[ωB97M(2)//PBE0-D3(BJ)] gas-phase reaction FeCpCl(CO)2 → FeCp(CO)2 + Cl: bond-breaking enthalpy at 298 K = 318.3 kJ mol⁻¹
[r2SCAN-D4//PBE0-D3(BJ)] gas-phase reaction WOCl4(NH2Me) → WOCl4 + MeNH2 (remark: this method missed its lab check): bond-breaking enthalpy at 298 K = 98.5 kJ mol⁻¹
[ωB97M(2)//PBE0-D3(BJ)] gas-phase reaction ZnPh2 → ZnPh + Ph (remark: not checked against measurements): bond-breaking enthalpy at 298 K = 358.3 kJ mol⁻¹
[PBE0-D3(BJ)] gas-phase reaction HfCp(OtBu)3 → HfCp(OtBu)2 + OtBu (remark: not checked against measurements): bond-breaking enthalpy at 298 K = 456.5 kJ mol⁻¹, reaction entropy change at 298 K, 1 bar = 198 J/(mol K)
[r2SCAN-D4//PBE0-D3(BJ)] gas-phase reaction Zr(NMe2)4(NHMe2) → Zr(NMe2)4 + HNMe2 (remark: not checked against measurements): bond-breaking enthalpy at 298 K = 53.5 kJ mol⁻¹
[ωB97M(2)//PBE0-D3(BJ)] gas-phase reaction RuCp(SiH3)(CO)2 → RuCp(SiH3)(CO) + CO (remark: this method missed its lab check): bond-breaking enthalpy at 298 K = 182.2 kJ mol⁻¹
[r2SCAN-D4//PBE0-D3(BJ)] gas-phase reaction WF5(SMe) → WF5 + SMe (remark: not checked against measurements): bond-breaking enthalpy at 298 K = 258.6 kJ mol⁻¹
[r2SCAN-D4//PBE0-D3(BJ)] gas-phase reaction AuCl(SMe2) → AuCl + Me2S (remark: this method missed its lab check): bond-breaking enthalpy at 298 K = 230.5 kJ mol⁻¹
[ωB97M-V//PBE0-D3(BJ)] the gas-phase reaction RhCp(C2H4)2 → RhCp(C2H4) + C2H4 (remark: not checked against measurements): bond-breaking enthalpy at 298 K = 158.0 kJ mol⁻¹, reaction Gibbs free energy at 298 K and 1 bar = 111 kJ mol⁻¹, reaction Gibbs free energy at 500 K and 1 bar = 78 kJ mol⁻¹, reaction Gibbs free energy at 700 K and 1 bar = 46 kJ mol⁻¹
[CCSD(T)//PBE0-D3(BJ)] gas-phase reaction ZnH(SiH3) → Zn(SiH3) + H: bond-breaking enthalpy at 298 K = 327.0 kJ mol⁻¹
[CCSD(T)//PBE0-D3(BJ)] gas-phase reaction ZnMe2(py) → ZnMe2 + pyridine, py: pyridine (remark: not checked against measurements): bond-breaking enthalpy at 298 K = 44.4 kJ mol⁻¹
[r2SCAN-D4//PBE0-D3(BJ)] the gas-phase reaction La(SiMe3)Cl2 → LaCl2 + SiMe3 (remark: not checked against measurements): bond-breaking enthalpy at 298 K = 210.6 kJ mol⁻¹
[CCSD(T)//PBE0-D3(BJ)] gas-phase reaction TiCp2(OMe)2 → TiCp2(OMe) + OMe (remark: not checked against measurements): bond-breaking enthalpy at 298 K = 300.6 kJ mol⁻¹
[CCSD(T)//PBE0-D3(BJ)] gas-phase reaction Hf(NMe2)3(OEt) → Hf(NMe2)2(OEt) + NMe2 (remark: not checked against measurements): bond-breaking enthalpy at 298 K = 393.0 kJ mol⁻¹
[ωB97M(2)//PBE0-D3(BJ)] the gas-phase reaction ZnCl(OMe) → Zn(OMe) + Cl: bond-breaking enthalpy at 298 K = 434.4 kJ mol⁻¹
[r2SCAN-D4//PBE0-D3(BJ)] the gas-phase reaction Y(OtBu)3 → Y(OtBu)2 + OtBu (remark: not checked against measurements): bond-breaking enthalpy at 298 K = 439.6 kJ mol⁻¹
[ωB97M(2)//PBE0-D3(BJ)] the gas-phase reaction ScCp2(SiMe3) → ScCp2 + SiMe3 (remark: not checked against measurements): bond-breaking enthalpy at 298 K = 231.9 kJ mol⁻¹
[ωB97M(2)//PBE0-D3(BJ)] the gas-phase reaction GeCl3I → GeCl2I + Cl: bond-breaking enthalpy at 298 K = 363.7 kJ mol⁻¹
[ωB97M(2)//PBE0-D3(BJ)] gas-phase reaction TiF(OMe)3 → Ti(OMe)3 + F: bond-breaking enthalpy at 298 K = 563.9 kJ mol⁻¹
[ωB97M-V//PBE0-D3(BJ)] the gas-phase reaction RuO2 → RuO + O (remark: not checked against measurements; spin-orbit coupling is treated only roughly): bond-breaking enthalpy at 298 K = 514.5 kJ mol⁻¹, reaction Gibbs free energy at 298 K and 1 bar = 475 kJ mol⁻¹, reaction Gibbs free energy at 500 K and 1 bar = 447 kJ mol⁻¹, reaction Gibbs free energy at 700 K and 1 bar = 418 kJ mol⁻¹
[ωB97M-V//PBE0-D3(BJ)] the gas-phase reaction Li(hfac) → Li + hfac, hfac: hexafluoroacetylacetonato (remark: not checked against measurements): bond-breaking enthalpy at 298 K = 534.3 kJ mol⁻¹, reaction Gibbs free energy at 298 K and 1 bar = 491 kJ mol⁻¹, reaction Gibbs free energy at 500 K and 1 bar = 462 kJ mol⁻¹, reaction Gibbs free energy at 700 K and 1 bar = 433 kJ mol⁻¹
[ωB97M-V//PBE0-D3(BJ)] the gas-phase reaction Ir(thd)(cod) → Ir(cod) + thd, cod: 1,5-cyclooctadiene, thd: 2,2,6,6-tetramethyl-3,5-heptanedionato (remark: not checked against measurements): bond-breaking enthalpy at 298 K = 504.7 kJ mol⁻¹, reaction Gibbs free energy at 298 K and 1 bar = 431 kJ mol⁻¹, reaction Gibbs free energy at 500 K and 1 bar = 379 kJ mol⁻¹, reaction Gibbs free energy at 700 K and 1 bar = 327 kJ mol⁻¹
[PBE0-D3(BJ)] gas-phase reaction Mg(OMe)2 → Mg(OMe) + OMe (remark: not checked against measurements): bond-breaking enthalpy at 298 K = 360.8 kJ mol⁻¹, reaction entropy change at 298 K, 1 bar = 150 J/(mol K)
[CCSD(T)//PBE0-D3(BJ)] gas-phase reaction SiMe3I → SiMe3 + I: bond-breaking enthalpy at 298 K = 339.7 kJ mol⁻¹